Relaxed structures from a DFT study of Rh(MeCp)(chd) adsorbed on Rh(211) precovered with 11.2 H per nm²

They can include metastable forms and reference structures, such as a clean host or a free molecule. Learned potentials proposed many of the starting structures, and made any amorphous part.

A slab (C12H35Rh121), relaxed in rev-vdW-DF2 with the first 60 atoms held:
168
Lattice="13.4753 0 0 -2.6951 13.2031 0 0 0 27.5" pbc="T T F"
Rh 6.738 0 6
Rh -0.27 1.32 6
Rh 6.199 2.641 6
Rh -0.808 3.961 6
Rh 5.66 5.281 6
Rh -1.347 6.601 6
Rh 5.121 7.922 6
Rh -1.887 9.242 6
Rh 4.582 10.562 6
Rh -2.426 11.883 6
Rh 2.156 0.44 6.778
Rh 8.624 1.76 6.778
Rh 1.617 3.081 6.778
Rh 8.085 4.401 6.778
Rh 1.078 5.721 6.778
Rh 7.546 7.042 6.778
Rh 0.539 8.362 6.778
Rh 7.007 9.682 6.778
Rh 0 11.002 6.778
Rh 6.468 12.323 6.778
Rh 11.05 0.88 7.556
Rh 4.043 2.2 7.556
Rh 10.511 3.521 7.556
Rh 3.504 4.841 7.556
Rh 9.972 6.161 7.556
Rh 2.965 7.482 7.556
Rh 9.433 8.802 7.556
Rh 2.426 10.122 7.556
Rh 8.894 11.443 7.556
Rh 1.887 12.763 7.556
Rh 0 0 8.334
Rh 6.468 1.32 8.334
Rh -0.539 2.641 8.334
Rh 5.929 3.961 8.334
Rh -1.078 5.281 8.334
Rh 5.39 6.601 8.334
Rh -1.617 7.922 8.334
Rh 4.851 9.242 8.334
Rh -2.156 10.562 8.334
Rh 4.312 11.883 8.334
Rh 8.894 0.44 9.112
Rh 1.887 1.76 9.112
Rh 8.355 3.081 9.112
Rh 1.347 4.401 9.112
Rh 7.816 5.721 9.112
Rh 0.808 7.042 9.112
Rh 7.277 8.362 9.112
Rh 0.27 9.682 9.112
Rh 6.738 11.002 9.112
Rh -0.269 12.323 9.112
Rh 4.312 0.88 9.89
Rh 10.78 2.2 9.89
Rh 3.773 3.521 9.89
Rh 10.241 4.841 9.89
Rh 3.234 6.161 9.89
Rh 9.702 7.482 9.89
Rh 2.695 8.802 9.89
Rh 9.163 10.122 9.89
Rh 2.156 11.443 9.89
Rh 8.624 12.763 9.89
Rh 13.185 1.319 10.648
Rh 6.181 2.638 10.64
Rh 12.657 3.964 10.643
Rh 5.645 5.275 10.625
Rh 12.109 6.601 10.648
Rh 5.104 7.923 10.643
Rh 11.576 9.243 10.643
Rh 11.044 11.88 10.632
Rh 4.57 10.568 10.664
Rh 4.02 13.19 10.656
Rh 2.119 0.436 11.422
Rh 8.591 1.756 11.411
Rh 1.594 3.082 11.423
Rh 8.056 4.391 11.411
Rh 1.054 5.727 11.426
Rh 7.515 7.043 11.403
Rh 0.512 8.358 11.434
Rh 6.974 9.681 11.413
Rh -0.027 10.991 11.428
Rh 6.433 12.314 11.416
Rh 11.031 0.88 12.191
Rh 4.029 2.2 12.191
Rh 10.516 3.528 12.192
Rh 3.502 4.851 12.172
Rh 9.962 6.16 12.191
Rh 2.966 7.493 12.185
Rh 9.414 8.8 12.189
Rh 2.451 10.103 12.192
Rh 8.879 11.436 12.183
Rh 1.884 12.766 12.177
Rh 6.472 1.288 13.024
Rh 12.892 2.637 13.014
Rh 5.913 4.005 13.029
Rh 12.365 5.289 13.022
Rh 5.398 6.601 12.997
Rh 11.82 7.921 13.037
Rh 11.262 10.579 13.003
Rh 10.74 13.166 13.001
Rh 4.868 9.225 13.051
Rh 4.312 11.885 13.209
Rh 8.916 0.422 13.707
Rh 7.792 5.753 13.708
Rh 7.247 8.355 13.742
Rh -0.35 12.309 13.745
Rh 1.817 1.741 13.777
Rh 8.356 3.084 13.764
Rh 1.319 4.414 13.779
Rh 0.822 7.068 13.805
Rh 0.235 9.686 13.799
Rh 6.699 10.969 13.788
H 6.658 2.745 14.121
H 0.109 1.382 14.195
H -0.42 4.04 14.191
H -0.932 6.704 14.196
H -1.497 9.33 14.196
Rh 3.244 6.169 14.423
Rh 2.075 11.441 14.42
Rh 4.249 0.863 14.481
Rh 10.778 2.188 14.499
Rh 3.714 3.532 14.479
Rh 10.226 4.861 14.5
Rh 9.63 7.483 14.472
Rh 9.106 10.11 14.471
Rh 8.601 12.735 14.471
Rh 2.79 8.851 14.576
H 5.938 0.987 14.664
H 5.284 4.194 14.66
H 9.031 1.854 14.943
H 8.486 4.487 14.928
H 2.495 0.509 14.954
H 1.975 3.147 14.957
H 1.481 5.799 14.965
H 0.944 8.483 14.961
H 0.218 11.073 14.951
Rh 5.157 7.817 15.442
C 4.63 12.021 15.403
H 11.518 0.939 15.505
H 4.375 2.28 15.506
H 10.996 3.627 15.498
H 10.391 6.288 15.523
H 9.784 8.88 15.538
H 9.35 11.521 15.505
C 5.684 11.01 15.64
H 4.885 13.071 15.625
H 6.728 5.473 15.905
C 3.352 11.537 16.006
C 5.003 9.811 16.225
C 3.541 10.079 16.222
H 6.56 11.356 16.215
H 4.237 5.261 16.442
C 6.222 6.234 16.508
H 7.9 7.568 16.626
C 4.818 6.131 16.786
H 5.286 0.189 16.866
C 6.879 7.388 16.979
H 2.944 9.638 17.034
C 2.725 12.332 17.136
H 5.406 9.611 17.218
H 1.747 11.921 17.426
C 4.243 7.209 17.494
H 3.151 7.244 17.554
H 3.389 12.289 18.022
C 6.513 7.983 18.311
H 6.856 9.029 18.367
C 5.004 7.865 18.616
H 4.564 8.847 18.854
H 7.106 7.449 19.076
H 4.84 7.251 19.52

A slab (C12H35Rh121), relaxed in rev-vdW-DF2 with the first 60 atoms held:
168
Lattice="13.4753 0 0 -2.6951 13.2031 0 0 0 27.5" pbc="T T F"
Rh 6.738 0 6
Rh -0.27 1.32 6
Rh 6.199 2.641 6
Rh -0.808 3.961 6
Rh 5.66 5.281 6
Rh -1.347 6.601 6
Rh 5.121 7.922 6
Rh -1.887 9.242 6
Rh 4.582 10.562 6
Rh -2.426 11.883 6
Rh 2.156 0.44 6.778
Rh 8.624 1.76 6.778
Rh 1.617 3.081 6.778
Rh 8.085 4.401 6.778
Rh 1.078 5.721 6.778
Rh 7.546 7.042 6.778
Rh 0.539 8.362 6.778
Rh 7.007 9.682 6.778
Rh 0 11.002 6.778
Rh 6.468 12.323 6.778
Rh 11.05 0.88 7.556
Rh 4.043 2.2 7.556
Rh 10.511 3.521 7.556
Rh 3.504 4.841 7.556
Rh 9.972 6.161 7.556
Rh 2.965 7.482 7.556
Rh 9.433 8.802 7.556
Rh 2.426 10.122 7.556
Rh 8.894 11.443 7.556
Rh 1.887 12.763 7.556
Rh 0 0 8.334
Rh 6.468 1.32 8.334
Rh -0.539 2.641 8.334
Rh 5.929 3.961 8.334
Rh -1.078 5.281 8.334
Rh 5.39 6.601 8.334
Rh -1.617 7.922 8.334
Rh 4.851 9.242 8.334
Rh -2.156 10.562 8.334
Rh 4.312 11.883 8.334
Rh 8.894 0.44 9.112
Rh 1.887 1.76 9.112
Rh 8.355 3.081 9.112
Rh 1.347 4.401 9.112
Rh 7.816 5.721 9.112
Rh 0.808 7.042 9.112
Rh 7.277 8.362 9.112
Rh 0.27 9.682 9.112
Rh 6.738 11.002 9.112
Rh -0.269 12.323 9.112
Rh 4.312 0.88 9.89
Rh 10.78 2.2 9.89
Rh 3.773 3.521 9.89
Rh 10.241 4.841 9.89
Rh 3.234 6.161 9.89
Rh 9.702 7.482 9.89
Rh 2.695 8.802 9.89
Rh 9.163 10.122 9.89
Rh 2.156 11.443 9.89
Rh 8.624 12.763 9.89
Rh 13.185 1.321 10.647
Rh 6.185 2.637 10.638
Rh 12.655 3.964 10.645
Rh 5.646 5.275 10.633
Rh 12.11 6.6 10.639
Rh 11.576 9.241 10.643
Rh 11.043 11.879 10.639
Rh 5.1 7.922 10.652
Rh 4.572 10.57 10.668
Rh 4.031 13.194 10.65
Rh 2.116 0.434 11.428
Rh 8.598 1.762 11.404
Rh 1.593 3.078 11.423
Rh 8.058 4.392 11.412
Rh 1.056 5.722 11.418
Rh 7.517 7.039 11.402
Rh 0.51 8.36 11.424
Rh 6.972 9.681 11.421
Rh -0.021 10.998 11.427
Rh 6.435 12.312 11.423
Rh 11.03 0.878 12.192
Rh 4.031 2.203 12.184
Rh 10.512 3.524 12.194
Rh 3.501 4.852 12.175
Rh 9.973 6.162 12.187
Rh 2.959 7.493 12.191
Rh 9.408 8.804 12.193
Rh 2.449 10.104 12.186
Rh 8.867 11.433 12.194
Rh 1.893 12.776 12.171
Rh 6.451 1.298 13.001
Rh 12.899 2.642 13.024
Rh 5.92 4 13.028
Rh 12.372 5.316 13.007
Rh 5.399 6.601 13.012
Rh 11.845 7.891 13.016
Rh 11.27 10.55 13.005
Rh 10.716 13.19 13.022
Rh 4.85 9.226 13.051
Rh 4.289 11.906 13.202
Rh 8.894 0.431 13.704
Rh 7.811 5.751 13.711
Rh 1.843 1.758 13.788
Rh 8.329 3.077 13.774
Rh 1.314 4.426 13.774
Rh 0.788 7.057 13.76
Rh 7.235 8.325 13.76
Rh 0.234 9.657 13.795
Rh 6.655 10.991 13.829
Rh -0.323 12.321 13.787
H 0.117 1.422 14.202
H 6.646 2.639 14.182
H -0.425 4.075 14.189
H -1.491 9.276 14.192
H -2.058 11.95 14.192
Rh 4.29 0.892 14.442
Rh 3.231 6.181 14.429
Rh 2.056 11.439 14.398
Rh 10.768 2.189 14.497
Rh 3.732 3.539 14.48
Rh 10.245 4.858 14.486
Rh 9.673 7.473 14.467
Rh 9.143 10.112 14.49
Rh 8.564 12.748 14.481
H 5.28 4.262 14.643
Rh 2.769 8.859 14.582
H 9.024 1.866 14.95
H 8.483 4.487 14.922
H 7.474 9.687 14.935
H 2.526 0.51 14.962
H 1.987 3.16 14.961
H 1.463 5.803 14.951
H 0.928 8.464 14.955
H 0.233 11.059 14.956
C 4.537 12.089 15.402
H 11.51 0.944 15.511
H 4.497 2.316 15.462
H 11.008 3.625 15.49
H 10.541 6.303 15.455
Rh 5.121 7.859 15.457
H 9.876 8.884 15.513
H 9.271 11.528 15.539
H 4.771 13.147 15.602
C 5.601 11.093 15.66
H 6.692 5.518 15.92
C 3.271 11.594 16.012
C 4.929 9.876 16.235
C 3.466 10.138 16.235
H 6.45 11.461 16.259
H 4.199 5.301 16.449
C 6.183 6.275 16.524
H 7.857 7.614 16.647
H 5.151 0.26 16.777
C 4.777 6.173 16.793
C 6.836 7.432 16.997
H 2.865 9.69 17.039
C 2.608 12.416 17.098
H 5.33 9.673 17.229
H 1.635 11.997 17.39
H 3.108 7.291 17.547
C 4.2 7.256 17.493
H 3.258 12.436 17.995
C 6.463 8.035 18.323
H 6.796 9.084 18.368
C 4.954 7.908 18.624
H 4.509 8.886 18.867
H 7.058 7.515 19.096
H 4.79 7.286 19.523

A slab (C12H35Rh121), relaxed in rev-vdW-DF2 with the first 60 atoms held:
168
Lattice="13.4753 0 0 -2.6951 13.2031 0 0 0 27.5" pbc="T T F"
Rh 6.738 0 6
Rh -0.27 1.32 6
Rh 6.199 2.641 6
Rh -0.808 3.961 6
Rh 5.66 5.281 6
Rh -1.347 6.601 6
Rh 5.121 7.922 6
Rh -1.887 9.242 6
Rh 4.582 10.562 6
Rh -2.426 11.883 6
Rh 2.156 0.44 6.778
Rh 8.624 1.76 6.778
Rh 1.617 3.081 6.778
Rh 8.085 4.401 6.778
Rh 1.078 5.721 6.778
Rh 7.546 7.042 6.778
Rh 0.539 8.362 6.778
Rh 7.007 9.682 6.778
Rh 0 11.002 6.778
Rh 6.468 12.323 6.778
Rh 11.05 0.88 7.556
Rh 4.043 2.2 7.556
Rh 10.511 3.521 7.556
Rh 3.504 4.841 7.556
Rh 9.972 6.161 7.556
Rh 2.965 7.482 7.556
Rh 9.433 8.802 7.556
Rh 2.426 10.122 7.556
Rh 8.894 11.443 7.556
Rh 1.887 12.763 7.556
Rh 0 0 8.334
Rh 6.468 1.32 8.334
Rh -0.539 2.641 8.334
Rh 5.929 3.961 8.334
Rh -1.078 5.281 8.334
Rh 5.39 6.601 8.334
Rh -1.617 7.922 8.334
Rh 4.851 9.242 8.334
Rh -2.156 10.562 8.334
Rh 4.312 11.883 8.334
Rh 8.894 0.44 9.112
Rh 1.887 1.76 9.112
Rh 8.355 3.081 9.112
Rh 1.347 4.401 9.112
Rh 7.816 5.721 9.112
Rh 0.808 7.042 9.112
Rh 7.277 8.362 9.112
Rh 0.27 9.682 9.112
Rh 6.738 11.002 9.112
Rh -0.269 12.323 9.112
Rh 4.312 0.88 9.89
Rh 10.78 2.2 9.89
Rh 3.773 3.521 9.89
Rh 10.241 4.841 9.89
Rh 3.234 6.161 9.89
Rh 9.702 7.482 9.89
Rh 2.695 8.802 9.89
Rh 9.163 10.122 9.89
Rh 2.156 11.443 9.89
Rh 8.624 12.763 9.89
Rh 13.193 1.318 10.646
Rh 6.185 2.638 10.643
Rh 12.651 3.961 10.648
Rh 5.646 5.28 10.642
Rh 12.113 6.599 10.649
Rh 5.107 7.92 10.646
Rh 11.575 9.241 10.643
Rh 4.565 10.562 10.649
Rh 11.036 11.881 10.642
Rh 4.027 13.2 10.65
Rh 2.128 0.433 11.418
Rh 8.594 1.756 11.417
Rh 1.587 3.075 11.416
Rh 8.054 4.395 11.41
Rh 1.057 5.717 11.41
Rh 7.518 7.036 11.416
Rh 0.509 8.358 11.417
Rh 6.977 9.677 11.416
Rh -0.031 10.997 11.411
Rh 6.446 12.318 11.41
Rh 11.052 0.882 12.186
Rh 4.044 2.2 12.183
Rh 10.513 3.522 12.189
Rh 3.506 4.841 12.183
Rh 9.974 6.16 12.189
Rh 2.967 7.485 12.184
Rh 9.434 8.801 12.182
Rh 2.427 10.124 12.19
Rh 8.896 11.444 12.182
Rh 1.888 12.761 12.189
Rh 6.428 1.326 13.032
Rh 12.901 2.631 13.023
Rh 5.911 3.958 12.993
Rh 12.368 5.277 13.019
Rh 5.357 6.585 13.031
Rh 11.822 7.927 13.031
Rh 4.817 9.233 13.024
Rh 11.302 10.559 12.996
Rh 4.28 11.878 13.023
Rh 10.748 13.187 13.031
Rh 8.318 3.077 13.745
Rh 7.78 5.716 13.746
Rh -0.308 12.311 13.75
Rh 8.88 0.441 13.774
Rh 1.875 1.755 13.772
Rh 1.333 4.399 13.77
Rh 0.794 7.044 13.771
Rh 7.268 8.359 13.771
Rh 0.231 9.679 13.75
Rh 6.725 11.002 13.772
H 7.543 1.525 14.448
H 0.558 2.863 14.446
H 0.016 5.506 14.448
H 5.953 9.466 14.449
H 1.082 0.221 14.458
Rh 4.275 0.88 14.469
Rh 10.749 2.185 14.47
Rh 3.746 3.516 14.46
Rh 10.228 4.838 14.478
Rh 3.194 6.155 14.463
H 6.47 6.817 14.455
Rh 9.674 7.488 14.468
H -0.534 8.144 14.459
Rh 2.665 8.788 14.469
Rh 9.143 10.122 14.458
Rh 2.135 11.438 14.48
H 5.407 12.11 14.452
Rh 8.589 12.754 14.466
H 8.468 4.512 14.944
H 0.362 11.075 14.961
H 11.509 0.975 15.491
H 4.484 2.275 15.493
H 11.015 3.613 15.474
H 3.885 4.938 15.507
H 10.509 6.28 15.45
H 3.432 7.573 15.488
H 9.943 8.91 15.466
H 2.946 10.218 15.462
H 9.359 11.536 15.486
H 2.39 12.876 15.47
H 6.295 4.477 16.109
H 8.209 2.91 16.605
H 7.681 7.366 16.758
C 6.279 3.805 16.97
H 6.693 0.844 17.125
C 7.326 2.879 17.252
H 9.663 5.687 17.723
C 7.436 7.643 17.795
C 7.032 1.551 17.908
H 4.522 4.716 17.938
H 6.352 7.818 17.859
C 5.289 3.941 17.999
H 7.944 8.601 18
H 7.965 1.133 18.316
C 9.007 5.712 18.592
H 5.087 1.057 18.788
Rh 7.207 4.43 18.768
C 7.883 6.592 18.755
C 5.963 1.695 19.012
C 5.492 3.127 19.151
C 9.131 4.898 19.766
H 9.899 4.151 19.949
H 6.357 1.347 19.979
H 4.877 3.347 20.028
C 7.293 6.284 20.024
H 6.413 6.766 20.442
C 8.055 5.24 20.645
H 7.862 4.802 21.62
